Simulation summary

formula & space group & system & method & result & experiment \\
\hline
Rb(H$_{2}$SeO$_{3}$)(HSeO$_{3}$) & P2$_{1}$2$_{1}$2$_{1}$ & - & rev-vdW-DF2 & formation energy per atom -1.10 eV/atom & - \\
calcium diiodide & P$\bar{3}$m1 & geometry from r2SCAN plus rVV10 nonlocal correlation & G₀W₀@r²SCAN & calculated electronic band gap 6.08 eV & band gap 6.0 eV \\